- triiron aluminide (space group Pm-3n, #223): revTPSS calculated density 6.89 g/cm³, density of states at the Fermi level 0.49 per eV per atom [experiment: Fe3Al (Fm-3m): density = 6.7 g/cm³]
- SrCaSc2O5 (space group P212121): DFT-r2SCAN calculated density 3.85 g/cm³, signed distance to the hull of all other phases (positive above) 77 meV/atom, E_coh per atom 6.38 eV/atom
- Si3W (space group Pm-3n, #223): DFT-r2SCAN calculated density 8.13 g/cm³, signed distance to the hull of all other phases (positive above) 481 meV/atom, E_coh per atom 5.25 eV/atom, density of states at the Fermi level 0.41 per eV per atom
- AlFe4GeO8 (space group P213, #198): DFT-r2SCAN calculated density 5.20 g/cm³, signed distance to the hull of all other phases (positive above) 45 meV/atom, E_coh per atom 5.36 eV/atom
- In3O4 (space group Cc), no spin: DFT-r2SCAN calculated density 7.02 g/cm³, E_coh per atom 4.37 eV/atom, density of states at the Fermi level 0.044 per eV per atom
- LaO5TiY (space group P21/c, #14): r²SCAN+rVV10 calculated density 6.14 g/cm³, signed distance to the hull of all other phases (positive above) 15 meV/atom, E_coh per atom 7.22 eV/atom
- Mn7Pd9 (space group I4/mmm, #139): DFT-r2SCAN calculated density 9.43 g/cm³, signed distance to the hull of all other phases (positive above) -9 meV/atom, E_coh per atom 4.24 eV/atom, density of states at the Fermi level 0.25 per eV per atom
- Mo2O5Zr (space group Pmmn, #59): DFT-r2SCAN calculated density 6.51 g/cm³, signed distance to the hull of all other phases (positive above) 206 meV/atom, E_coh per atom 6.28 eV/atom, density of states at the Fermi level 0.05 per eV per atom